First-principles data

PBEsol ΔSCF on r2SCAN+rVV10 geometries run on Mo(110)-(2×1) with 0.5 ML of O in threefold hollow sites, C atom (bonded to O and Mo, and to 3 Mo of the surface) of intact adsorbed Mo(CO)6, at a coverage of 0.89/nm² (remark: its lab check passed, but had no case like this; at best metastable, as a reacted form is lower) finished: core-level C 1s binding energy (from the Fermi level, calibrated to one measured line) = 284.76 eV
HSE06 ΔSCF on r2SCAN+rVV10 geometries run on gaseous carbonyl fluoride (COF2), C atom (bonded to O and 2 F), gas phase, single molecule finished: core-level C 1s binding energy (from the vacuum level, calibrated to one measured line) = 299.81 eV, core-level C 1s binding-energy shift (relative to C bonded to 4 H in gaseous CH4) = 8.97 eV
RPBE ΔSCF on r2SCAN+rVV10 geometries run on clean Cu(111), C atom (in C2H6N; bonded to 3 H and N; one of 2 alike) of the adsorbed product of the step SiMe3* → SiMe2* + Me* (earlier: SiMe3(NMe2) dissociates at its bond to NMe2), at a coverage of 1.14/nm² (remark: its lab check passed, but had no case like this; the product may have lower forms) finished: core-level C 1s binding energy (from the Fermi level, calibrated to one measured line) = 285.06 eV
HSE06 ΔSCF on r2SCAN+rVV10 geometries run on hydroxylated α-Al2O3(0001), with 15.3 bridging OH per nm², C atom (bonded to 2 H, C and Zn; one of 2 alike) of intact adsorbed ZnEt2, coverage 0.73 per nm² (remark: its lab check passed, but had no case like this) finished: core-level C 1s binding energy (from the vacuum level of the adsorbate-free surface, calibrated to one measured line) = 287.87 eV